Computed values

isolated neutral P–P atom pair, most stable electronic state found, E = 0 for the dissociated atoms | scalar-relativistic r2SCAN (remark: not checked against measurements) | interaction energy at a separation of 0.9 Å 91.85 eV | interaction energy at a separation of 1 Å 61.69 eV | interaction energy at a separation of 1.1 Å 39.91 eV | interaction energy at a separation of 1.2 Å 23.97 eV | interaction energy at a separation of 1.3 Å 12.76 eV | interaction energy at a separation of 1.4 Å 5.264 eV
amorphous Ga-Zn oxide (Ga:Zn = 2:1), Ga atom (bonded to 4 O; 2.84 Å from the defect) at interstitial H (charge +1; as a hydroxyl; nearest metals Ga at 2.4 Å, Zn at 2.5 Å, Ga at 2.7 Å, Ga at 2.8 Å and Zn at 2.8 Å) | DFT-r2SCAN (remark: not checked against measurements; a learned potential made the glass; without the cell's charged background, about 0.2 eV higher per unit of positive charge; with the core hole its sign may differ) | Ga 1s binding energy shift in the initial-state approximation, relative to the Ga mean in the pristine film 0.10 eV | initial-state Ga 1s core-level binding energy shift relative to the same atom in the defect-free structure 0.24 eV